Relaxed structures from a DFT study of N2H4 adsorbed on Ir(111) precovered with 7.8 Cl per nm²

They can include metastable forms and reference structures, such as a clean host or a free molecule. Learned potentials proposed many of the starting structures, and made any amorphous part.

A slab (Cl8H4Ir96N2), relaxed in rev-vdW-DF2 with the first 64 atoms held:
110
Lattice="10.9144 0 0 -5.4572 9.4522 0 0 0 27.5" pbc="T T F"
Ir 1.364 0.788 6
Ir 4.093 0.788 6
Ir 6.822 0.788 6
Ir 9.55 0.788 6
Ir 0 3.151 6
Ir 2.729 3.151 6
Ir 5.457 3.151 6
Ir 8.186 3.151 6
Ir -1.364 5.514 6
Ir 1.364 5.514 6
Ir 4.093 5.514 6
Ir 6.822 5.514 6
Ir -2.729 7.877 6
Ir 0 7.877 6
Ir 2.729 7.877 6
Ir 5.457 7.877 6
Ir 0 0 8.228
Ir 2.729 0 8.228
Ir 5.457 0 8.228
Ir 8.186 0 8.228
Ir -1.364 2.363 8.228
Ir 1.364 2.363 8.228
Ir 4.093 2.363 8.228
Ir 6.822 2.363 8.228
Ir -2.729 4.726 8.228
Ir 0 4.726 8.228
Ir 2.729 4.726 8.228
Ir 5.457 4.726 8.228
Ir -4.093 7.089 8.228
Ir -1.364 7.089 8.228
Ir 1.364 7.089 8.228
Ir 4.093 7.089 8.228
Ir 0 1.575 10.456
Ir 2.729 1.575 10.456
Ir 5.457 1.575 10.456
Ir 8.186 1.575 10.456
Ir -1.364 3.938 10.456
Ir 1.364 3.938 10.456
Ir 4.093 3.938 10.456
Ir 6.822 3.938 10.456
Ir -2.729 6.301 10.456
Ir 0 6.301 10.456
Ir 2.729 6.301 10.456
Ir 5.457 6.301 10.456
Ir -4.093 8.665 10.456
Ir -1.364 8.665 10.456
Ir 1.364 8.665 10.456
Ir 4.093 8.665 10.456
Ir 1.364 0.788 12.684
Ir 4.093 0.788 12.684
Ir 6.822 0.788 12.684
Ir 9.55 0.788 12.684
Ir 0 3.151 12.684
Ir 2.729 3.151 12.684
Ir 5.457 3.151 12.684
Ir 8.186 3.151 12.684
Ir -1.364 5.514 12.684
Ir 1.364 5.514 12.684
Ir 4.093 5.514 12.684
Ir 6.822 5.514 12.684
Ir -2.729 7.877 12.684
Ir 0 7.877 12.684
Ir 2.729 7.877 12.684
Ir 5.457 7.877 12.684
Ir 2.732 0.009 14.921
Ir 5.477 0.006 14.856
Ir 9.539 2.346 14.897
Ir 1.373 2.35 14.87
Ir 4.122 2.37 14.884
Ir 0 4.726 14.869
Ir 2.726 4.721 14.932
Ir 8.177 4.715 14.934
Ir -1.378 7.098 14.883
Ir 1.356 7.085 14.933
Ir 4.077 7.071 14.914
Ir -5.452 9.445 14.948
Ir 2.745 9.433 14.941
Ir 6.838 2.373 14.952
Ir 5.457 4.735 14.961
Ir 6.819 7.085 14.955
Ir 5.492 1.562 17.044
Ir -1.386 3.907 17.034
Ir 1.353 3.943 17.024
Ir -1.342 8.69 17.039
Ir 0.02 1.547 17.067
Ir 2.768 1.588 17.065
Ir 4.101 3.925 17.102
Ir -2.712 6.311 17.092
Ir -0.026 6.306 17.07
Ir 2.675 6.269 17.139
Ir 5.451 6.311 17.133
Ir 4.115 8.634 17.126
Ir -4.035 8.695 17.137
Ir 1.367 8.655 17.07
Ir 8.211 1.543 17.163
Ir 6.822 3.954 17.173
Cl 0.06 3.113 18.973
Cl 0.013 9.337 19.038
Cl 3.443 2.752 19.137
Cl -1.381 6.197 19.131
N 5.15 6.838 19.163
N 4.415 8.115 19.155
Cl 8.343 1.325 19.492
Cl 6.7 4.139 19.495
Cl 2.264 6.104 19.497
Cl -3.672 8.956 19.497
H 4.563 6.135 19.648
H 3.511 7.963 19.637
H 5.001 8.82 19.639
H 6.048 6.993 19.653

A slab (Cl8H4Ir96N2), relaxed in rev-vdW-DF2 with the first 64 atoms held:
110
Lattice="10.9144 0 0 -5.4572 9.4522 0 0 0 27.5" pbc="T T F"
Ir 1.364 0.788 6
Ir 4.093 0.788 6
Ir 6.822 0.788 6
Ir 9.55 0.788 6
Ir 0 3.151 6
Ir 2.729 3.151 6
Ir 5.457 3.151 6
Ir 8.186 3.151 6
Ir -1.364 5.514 6
Ir 1.364 5.514 6
Ir 4.093 5.514 6
Ir 6.822 5.514 6
Ir -2.729 7.877 6
Ir 0 7.877 6
Ir 2.729 7.877 6
Ir 5.457 7.877 6
Ir 0 0 8.228
Ir 2.729 0 8.228
Ir 5.457 0 8.228
Ir 8.186 0 8.228
Ir -1.364 2.363 8.228
Ir 1.364 2.363 8.228
Ir 4.093 2.363 8.228
Ir 6.822 2.363 8.228
Ir -2.729 4.726 8.228
Ir 0 4.726 8.228
Ir 2.729 4.726 8.228
Ir 5.457 4.726 8.228
Ir -4.093 7.089 8.228
Ir -1.364 7.089 8.228
Ir 1.364 7.089 8.228
Ir 4.093 7.089 8.228
Ir 0 1.575 10.456
Ir 2.729 1.575 10.456
Ir 5.457 1.575 10.456
Ir 8.186 1.575 10.456
Ir -1.364 3.938 10.456
Ir 1.364 3.938 10.456
Ir 4.093 3.938 10.456
Ir 6.822 3.938 10.456
Ir -2.729 6.301 10.456
Ir 0 6.301 10.456
Ir 2.729 6.301 10.456
Ir 5.457 6.301 10.456
Ir -4.093 8.665 10.456
Ir -1.364 8.665 10.456
Ir 1.364 8.665 10.456
Ir 4.093 8.665 10.456
Ir 1.364 0.788 12.684
Ir 4.093 0.788 12.684
Ir 6.822 0.788 12.684
Ir 9.55 0.788 12.684
Ir 0 3.151 12.684
Ir 2.729 3.151 12.684
Ir 5.457 3.151 12.684
Ir 8.186 3.151 12.684
Ir -1.364 5.514 12.684
Ir 1.364 5.514 12.684
Ir 4.093 5.514 12.684
Ir 6.822 5.514 12.684
Ir -2.729 7.877 12.684
Ir 0 7.877 12.684
Ir 2.729 7.877 12.684
Ir 5.457 7.877 12.684
Ir 2.735 0.008 14.892
Ir 8.192 0.006 14.863
Ir -1.342 2.363 14.904
Ir 6.811 2.363 14.903
Ir -2.722 4.734 14.902
Ir 2.735 4.732 14.905
Ir -1.35 7.075 14.887
Ir 1.357 7.074 14.886
Ir 4.109 7.075 14.886
Ir 6.816 7.074 14.888
Ir -5.445 9.438 14.944
Ir -0.002 9.439 14.946
Ir 1.376 2.353 14.964
Ir 4.094 2.354 14.966
Ir 0.01 4.707 14.959
Ir 5.457 4.709 14.958
Ir 8.196 1.553 17.027
Ir -2.721 6.285 17.028
Ir 2.735 6.304 17.029
Ir -0.015 1.561 17.138
Ir 5.494 1.558 17.141
Ir -1.366 3.941 17.091
Ir 1.393 3.93 17.138
Ir 4.086 3.931 17.135
Ir 6.841 3.94 17.089
Ir 0.022 6.28 17.143
Ir 5.458 6.283 17.147
Ir -1.326 8.65 17.063
Ir -4.112 8.652 17.059
Ir 1.359 8.669 17.053
Ir 4.119 8.67 17.056
Ir 2.739 1.527 17.165
Cl -2.721 7.787 18.925
Cl 2.735 7.946 18.969
Cl 8.195 3.93 19.12
N 2.009 4.037 19.161
N 3.476 4.036 19.16
Cl -0.456 1.436 19.429
Cl 5.928 1.439 19.434
Cl 2.736 1.25 19.526
Cl 0 6.285 19.516
Cl 5.478 6.289 19.519
H 1.613 4.898 19.599
H 3.876 4.895 19.601
H 1.7 3.18 19.664
H 3.785 3.179 19.662

A slab (Cl8H4Ir96N2), relaxed in rev-vdW-DF2 with the first 64 atoms held:
110
Lattice="10.9144 0 0 -5.4572 9.4522 0 0 0 27.5" pbc="T T F"
Ir 1.364 0.788 6
Ir 4.093 0.788 6
Ir 6.822 0.788 6
Ir 9.55 0.788 6
Ir 0 3.151 6
Ir 2.729 3.151 6
Ir 5.457 3.151 6
Ir 8.186 3.151 6
Ir -1.364 5.514 6
Ir 1.364 5.514 6
Ir 4.093 5.514 6
Ir 6.822 5.514 6
Ir -2.729 7.877 6
Ir 0 7.877 6
Ir 2.729 7.877 6
Ir 5.457 7.877 6
Ir 0 0 8.228
Ir 2.729 0 8.228
Ir 5.457 0 8.228
Ir 8.186 0 8.228
Ir -1.364 2.363 8.228
Ir 1.364 2.363 8.228
Ir 4.093 2.363 8.228
Ir 6.822 2.363 8.228
Ir -2.729 4.726 8.228
Ir 0 4.726 8.228
Ir 2.729 4.726 8.228
Ir 5.457 4.726 8.228
Ir -4.093 7.089 8.228
Ir -1.364 7.089 8.228
Ir 1.364 7.089 8.228
Ir 4.093 7.089 8.228
Ir 0 1.575 10.456
Ir 2.729 1.575 10.456
Ir 5.457 1.575 10.456
Ir 8.186 1.575 10.456
Ir -1.364 3.938 10.456
Ir 1.364 3.938 10.456
Ir 4.093 3.938 10.456
Ir 6.822 3.938 10.456
Ir -2.729 6.301 10.456
Ir 0 6.301 10.456
Ir 2.729 6.301 10.456
Ir 5.457 6.301 10.456
Ir -4.093 8.665 10.456
Ir -1.364 8.665 10.456
Ir 1.364 8.665 10.456
Ir 4.093 8.665 10.456
Ir 1.364 0.788 12.684
Ir 4.093 0.788 12.684
Ir 6.822 0.788 12.684
Ir 9.55 0.788 12.684
Ir 0 3.151 12.684
Ir 2.729 3.151 12.684
Ir 5.457 3.151 12.684
Ir 8.186 3.151 12.684
Ir -1.364 5.514 12.684
Ir 1.364 5.514 12.684
Ir 4.093 5.514 12.684
Ir 6.822 5.514 12.684
Ir -2.729 7.877 12.684
Ir 0 7.877 12.684
Ir 2.729 7.877 12.684
Ir 5.457 7.877 12.684
Ir 2.738 0.011 14.889
Ir 8.187 0.005 14.871
Ir -1.351 2.372 14.889
Ir 6.826 2.35 14.946
Ir -2.727 4.737 14.9
Ir 2.737 4.732 14.902
Ir -1.35 7.08 14.889
Ir 1.352 7.077 14.886
Ir 4.107 7.077 14.886
Ir 6.819 7.072 14.885
Ir -5.442 9.435 14.926
Ir 1.37 2.362 14.952
Ir 4.095 2.351 14.97
Ir 0.008 4.714 14.958
Ir 5.457 4.702 14.955
Ir -0.001 9.444 14.955
Ir -2.724 6.289 17.025
Ir 2.732 6.301 17.026
Ir 4.131 8.637 17.031
Ir 0.002 1.577 17.093
Ir 8.217 1.557 17.071
Ir 1.393 3.934 17.142
Ir 4.087 3.928 17.127
Ir 6.84 3.938 17.096
Ir -1.371 3.957 17.088
Ir 0.015 6.282 17.145
Ir 5.458 6.28 17.147
Ir -4.112 8.653 17.052
Ir -1.331 8.663 17.07
Ir 1.355 8.666 17.063
Ir 2.711 1.533 17.16
Ir 5.488 1.557 17.168
Cl -2.715 7.818 18.926
Cl 2.677 7.851 18.969
Cl 9.681 1.322 19.148
Cl 8.133 4.129 19.135
N 3.498 4.018 19.155
N 2.034 4.088 19.162
Cl 2.417 1.272 19.531
Cl 5.716 1.514 19.49
Cl -0.034 6.268 19.517
Cl 5.465 6.314 19.521
H 3.785 3.143 19.641
H 3.936 4.855 19.603
H 1.676 4.971 19.584
H 1.702 3.253 19.686

A slab (Cl8Ir96), relaxed in rev-vdW-DF2 with the first 64 atoms held:
104
Lattice="10.9144 0 0 -5.4572 9.4522 0 0 0 27.5" pbc="T T F"
Ir 1.364 0.788 6
Ir 4.093 0.788 6
Ir 6.822 0.788 6
Ir 9.55 0.788 6
Ir 0 3.151 6
Ir 2.729 3.151 6
Ir 5.457 3.151 6
Ir 8.186 3.151 6
Ir -1.364 5.514 6
Ir 1.364 5.514 6
Ir 4.093 5.514 6
Ir 6.822 5.514 6
Ir -2.729 7.877 6
Ir 0 7.877 6
Ir 2.729 7.877 6
Ir 5.457 7.877 6
Ir 0 0 8.228
Ir 2.729 0 8.228
Ir 5.457 0 8.228
Ir 8.186 0 8.228
Ir -1.364 2.363 8.228
Ir 1.364 2.363 8.228
Ir 4.093 2.363 8.228
Ir 6.822 2.363 8.228
Ir -2.729 4.726 8.228
Ir 0 4.726 8.228
Ir 2.729 4.726 8.228
Ir 5.457 4.726 8.228
Ir -4.093 7.089 8.228
Ir -1.364 7.089 8.228
Ir 1.364 7.089 8.228
Ir 4.093 7.089 8.228
Ir 0 1.575 10.456
Ir 2.729 1.575 10.456
Ir 5.457 1.575 10.456
Ir 8.186 1.575 10.456
Ir -1.364 3.938 10.456
Ir 1.364 3.938 10.456
Ir 4.093 3.938 10.456
Ir 6.822 3.938 10.456
Ir -2.729 6.301 10.456
Ir 0 6.301 10.456
Ir 2.729 6.301 10.456
Ir 5.457 6.301 10.456
Ir -4.093 8.665 10.456
Ir -1.364 8.665 10.456
Ir 1.364 8.665 10.456
Ir 4.093 8.665 10.456
Ir 1.364 0.788 12.684
Ir 4.093 0.788 12.684
Ir 6.822 0.788 12.684
Ir 9.55 0.788 12.684
Ir 0 3.151 12.684
Ir 2.729 3.151 12.684
Ir 5.457 3.151 12.684
Ir 8.186 3.151 12.684
Ir -1.364 5.514 12.684
Ir 1.364 5.514 12.684
Ir 4.093 5.514 12.684
Ir 6.822 5.514 12.684
Ir -2.729 7.877 12.684
Ir 0 7.877 12.684
Ir 2.729 7.877 12.684
Ir 5.457 7.877 12.684
Ir 2.724 0.004 14.946
Ir 1.376 2.355 14.877
Ir 4.113 2.363 14.886
Ir 6.835 2.365 14.945
Ir 9.547 2.356 14.879
Ir 0.006 4.736 14.876
Ir 2.731 4.728 14.939
Ir 5.46 4.716 14.944
Ir 8.184 4.717 14.937
Ir -4.082 7.089 14.941
Ir -1.371 7.1 14.889
Ir 1.364 7.076 14.945
Ir 4.094 7.091 14.94
Ir -5.446 9.449 14.94
Ir 0.002 9.45 14.858
Ir 2.726 9.434 14.887
Ir 0.043 1.564 17.046
Ir -1.377 3.908 17.035
Ir 1.36 3.97 17.039
Ir 1.346 8.647 17.05
Ir 8.196 1.547 17.09
Ir 2.758 1.582 17.087
Ir 5.491 1.558 17.05
Ir 4.111 3.927 17.11
Ir -2.721 6.308 17.104
Ir -0.014 6.309 17.094
Ir 5.464 6.296 17.077
Ir -1.36 8.689 17.057
Ir 4.086 8.653 17.104
Ir 6.833 3.938 17.164
Ir 2.742 6.293 17.164
Ir -4.091 8.66 17.164
Cl 0.007 3.15 18.982
Cl 0.007 9.444 19.049
Cl 8.913 0.403 19.133
Cl 3.386 2.777 19.133
Cl -1.367 6.251 19.134
Cl 6.839 3.896 19.473
Cl 2.714 6.312 19.473
Cl -4.054 8.678 19.472
